Computed values

Within PW6B95-D3(BJ)//ωB97X-D3(BJ), the gas-phase abstraction pathway from PtCl₂(CO)₂ + GeH₃ to PtCl(CO)₂ + GeH₃Cl (remark: the same calculation in ωB97M-V missed its lab check on activation energies; strong spin-orbit coupling is left out) is found to have an activation enthalpy at 298 K relative to the separated reactants on the doublet surface of -38.5 kJ mol⁻¹.

the surface reaction CHCC_ads → CH_ads + C2_ads at the Si/Ti-terminated (0001) surface of Ti₅Si₃ was studied in harmonic transition-state theory on RPBE//rev-vdW-DF2 (remark: the program warned about an electronic state), where its log10 of the forward rate constant in s⁻¹ at 200 °C equals -2.2, its log10 of the forward rate constant in s⁻¹ at 300 °C equals 0.5 and its log10 of the forward rate constant in s⁻¹ at 400 °C equals 2.4.

Within transition-state theory with Eckart tunneling on PBE0-D3(BJ)//ωB97X-D3(BJ), the gas-phase protolysis Ir(EtCp)(CO)2 + CH3OH → Ir(CH3O)(CO)2 + EtCpH (EtCpH: 1-ethylcyclopentadiene) (remark: the same calculation in ωB97M-V missed its lab check on rates; part of the path wasn't followed, so the barrier may be higher) is found to have a log10 of the high-pressure-limit rate constant (cm³ molecule⁻¹ s⁻¹) at 100 °C of -30.4, a log10 of the high-pressure-limit rate constant (cm³ molecule⁻¹ s⁻¹) at 200 °C of -25.7, a log10 of the high-pressure-limit rate constant (cm³ molecule⁻¹ s⁻¹) at 300 °C of -23.1 and a log10 of the high-pressure-limit rate constant (cm³ molecule⁻¹ s⁻¹) at 400 °C of -21.7.

Within G₀W₀@r²SCAN + r²SCAN relaxation energies, Bi on Y's site in YAl3N4 (Cm) (an ordered alloy) (remark: spin-orbit coupling matters here, and is left out; the host's gap may be too narrow; not converged with the cell's size; not checked against measurements) is found to have an E(+1/+2) - E_VBM of 1.67 eV and an E(0/+1) - E_VBM of 2.32 eV.